Calculated properties

With PBE+SOC, we obtain for a free-standing 2D crystal of Sb2 Te3 a conduction band minimum below the vacuum level of 4.6 eV.
With r²SCAN, we obtain for the barium lead tungsten oxide Ba2PbWO6 (I4/m) (with the lattice vectors of Ba2CaWO6) a calculated lowest direct bandgap of 1.820 eV.
With DFT-LDA, we obtain for the scandium lutetium aluminum oxide Sc2LuAlO6 (R3) a CBM effective mass of 3.38 mₑ.
With MACE-MPA-0 (machine-learned potential), we obtain for Ge3 S1 Se2 (P-3m1) a frequency of the lowest Γ-point optical mode (negative values denote imaginary frequencies) of -55.15 1/cm.
Calculations on rock-salt HfN (Fm-3m) with RPBE yield an electronic DOS in a window of about ±0.2 eV centered on the Fermi energy of 0.316 states/eV per atom and a ⟨vF⟩ of 10.63 10⁵ m/s.
With GGA-PBEsol, we obtain for B2 ThAs a calculated band gap of 0.0 eV.
Calculations on Ga1 Ge1 Sb1 Se4 (I-4m2) (P = 6 GPa) with DFT-LDA yield a cell volume per atom of 21 A^3/atom.
Calculations on the lead mercury telluride PbHgTe2 (R-3m) with PET-MAD-S 1.6 (machine-learned potential) yield a cell volume per atom of 32 A^3/atom.
Calculations on Sn3ZnO4 (Pmm2) (Pmm2 order with 45% unlike pairs) with DFT-LDA yield a cell volume per atom of 17 A^3/atom.
With MACE-MPA-0 (machine-learned potential), we obtain for ordered Cd0.25Mg0.75O (P3m1) an elastic modulus C44 of 32.03 GPa.
With GGA-PBE, we obtain for Pt2Al9 intermetallic (P21/c) (+2.25% equibiaxial strain in (001), other strain components zero) an electronic DOS in a window of about ±0.4 eV centered on the Fermi energy of 0.288 states/eV per atom.
With GGA-PBE, we obtain for Li2SrGa2 (I4/mmm) (remark: without LO-TO splitting) a highest Γ-point phonon frequency of 337 1/cm.
Calculations on As2 Ga6 P3 Sb1 (Cm) (ε_biax = +1% in the (010) plane) with GGA-PBEsol yield a first-shell P bond distance (max.) of 2.433 Å and an out-of-plane strain normal to (010) of -0.520 %.
Calculations on cristobalite-type GeO2 (P41212) (+1% axial strain in the [110] direction) with GGA-PBEsol yield a ⟨ε⊥⟩ of -0.247 %.
With PBE+D3(BJ), we obtain for romarchite (SnO) (ε_biax = -1.5% in the (001) plane) an out-of-plane strain normal to (001) of 0.974 %.
With GGA-PBE, we obtain for Co3Cd3Al7 intermetallic (P63/mmc) an E_f of -0.1 eV/atom.
Calculations on MoRu intermetallic (P-6m2) (ε_biax = +0.8% in the (0001) plane) with DFT-LDA (remark: without LO-TO splitting) yield a highest Γ-point phonon frequency of 173 1/cm.
Calculations on Bi1 Sb5 Tl6 (P-4m2) (-2% axial strain in the [100] direction) with SevenNet-0 (machine-learned potential) yield a cell volume per atom of 40 A^3/atom.
Calculations on the strontium scandium tantalum oxide Sr2ScTaO6 (Amm2) with SevenNet-l3i5 (machine-learned potential) yield a cell volume per atom of 14 A^3/atom.
With r²SCAN, we obtain for the barium lead titanium oxide BaPbTi2O6 (Amm2) a CBM effective mass of 0.80 mₑ.
Calculations on the lithium vanadium osmium oxide Li2VOsO6 (R3) with GGA-PBE yield an E_f of -1.8 eV/atom.
With GFN1-xTB (tight binding), we obtain for ordered Si0.5Ge0.5 (P-3m1) an arithmetic mean of the Voigt and Reuss shear moduli of 37.25 GPa, a Young's modulus (Voigt–Reuss–Hill average) of 96.39 GPa, an elastic modulus C11 of 133.6 GPa, an elastic modulus C12 of 56.05 GPa, an elastic modulus C13 of 42.51 GPa and an elastic modulus C33 of 152.0 GPa.
Calculations on the gallium sulfide GaS (P-6m2) (ε_biax = +3% in the (0001) plane) with GW (G0W0 from PBE) yield a calculated band gap of 1.9 eV. Experimentally, unstrained GaS (hexagonal, P63/mmc) has a band gap of 2.59 eV (indirect).
With MACE-MPA-0 (machine-learned potential), we obtain for the lanthanum lutetium yttrium oxide LaLuY2O6 (P3m1) (-2.25% equibiaxial strain in (0001), other strain components zero) an energy relative to the unstrained structure of 17.03 meV per atom and a mean in-plane stress (negative in compression) of -9.056 GPa.